Simulation summary

Formula  System  Method  Remark  Ga 1s binding energy shift in the initial-state approximation, relative to the Ga mean in the pristine film [eV]  Initial-state Ga 1s core-level binding energy shift relative to the same atom in the defect-free structure [eV]
am-InGaZnO4  Ga atom (bonded to 4 O; to 5 O without the defect; 2.15 Å from the defect) at an O vacancy (charge +2; the missing O was bonded to 2 Ga and 1 Zn; nearest metals Ga at 2.1 Å, Zn at 2.2 Å, Ga at 2.6 Å, Zn at 3.0 Å and In at 3.2 Å)  r2SCAN meta-GGA  not checked against measurements; a learned potential made the glass; without the cell's charged background, about 0.2 eV higher per unit of positive charge; with the core hole its sign may differ  -0.11  0.57
am-Ga2O3  Ga atom (bonded to 5 O; to 4 O without the defect; 2.53 Å from the defect) at interstitial H (charge -1; as a hydroxyl; nearest metals Ga at 2.4 Å, Ga at 2.5 Å, Ga at 2.5 Å, Ga at 2.6 Å and Ga at 2.7 Å)  r2SCAN meta-GGA  not checked against measurements; a learned potential made the glass; metals trap two of the electrons, and in HSE06 such forms are almost never as stable as charge +1; includes a lasting rearrangement of the glass; without the cell's charged background, about 0.2 eV higher per unit of positive charge; with the core hole its sign may differ  0.04  -0.47
amorphous 1:1:2 indium-gallium-zinc oxide  Ga atom (bonded to 4 O; 3.47 Å from the defect) at an O vacancy (charge +2; the missing O was bonded to 1 In, 1 Ga and 2 Zn; nearest metals Zn at 2.4 Å, Zn at 2.4 Å, Ga at 2.6 Å, Zn at 3.3 Å and Ga at 3.4 Å)  r2SCAN meta-GGA  not checked against measurements; a learned potential made the glass; includes a lasting rearrangement of the glass; without the cell's charged background, about 0.2 eV higher per unit of positive charge; with the core hole its sign may differ  -0.52  -0.21
amorphous Ga-Zn oxide (Ga:Zn = 5:1)  Ga atom (bonded to 4 O; 3.28 Å from the defect) at an O vacancy (charge 0; the missing O was bonded to 3 Ga; nearest metals Ga at 1.6 Å, Ga at 1.6 Å, Ga at 2.3 Å, Ga at 3.3 Å and Ga at 3.7 Å)  r2SCAN meta-GGA  not checked against measurements; a learned potential made the glass; with the core hole its sign may differ  0.24  0.07
amorphous 1:3:2 indium-gallium-zinc oxide  Ga atom (bonded to 4 O; 3.05 Å from the defect) at an O vacancy (charge 0; the missing O was bonded to 1 Ga and 3 Zn; nearest metals Zn at 1.4 Å, Ga at 1.6 Å, Zn at 2.0 Å, Zn at 2.0 Å and Ga at 3.1 Å)  r2SCAN meta-GGA  not checked against measurements; a learned potential made the glass; with the core hole its sign may differ  0.10  0.23
amorphous 2:1:2 indium-gallium-zinc oxide  Ga atom (bonded to 4 O; 3.62 Å from the defect) at an O vacancy (charge 0; the missing O was bonded to 1 In and 3 Zn; nearest metals Zn at 1.5 Å, Zn at 1.6 Å, In at 2.0 Å, Zn at 3.1 Å and Ga at 3.6 Å)  r2SCAN meta-GGA  not checked against measurements; a learned potential made the glass; with the core hole its sign may differ  -0.07  -0.07
amorphous 3:1:1 indium-gallium-zinc oxide  Ga atom (bonded to 5 O; 3.28 Å from the defect) at an O vacancy holding one H (charge +1; as H on metal; the missing O was bonded to 3 In; nearest metals In at 2.1 Å, In at 2.1 Å, In at 2.1 Å, Ga at 3.5 Å and In at 3.8 Å)  r2SCAN meta-GGA  not checked against measurements; a learned potential made the glass; without the cell's charged background, about 0.2 eV higher per unit of positive charge; with the core hole its sign may differ  -0.03  0.01
amorphous 1:4:1 indium-gallium-zinc oxide  Ga atom (neighbours O at 1.90, 1.90 and 1.91 Å; H at 1.56 Å; nearest metal Ga at 2.92 Å; 1.56 Å from the defect) at an O vacancy holding one H (charge -1; as H on metal; the missing O was bonded to 1 In and 2 Ga; nearest metals Ga at 1.4 Å, In at 1.9 Å, Ga at 2.1 Å, In at 3.4 Å and Ga at 3.5 Å)  r2SCAN meta-GGA  not checked against measurements; a learned potential made the glass; metals trap two of the electrons, and in HSE06 such forms are almost never as stable as charge +1; without the cell's charged background, about 0.2 eV higher per unit of positive charge; with the core hole its sign may differ  0.06  -0.12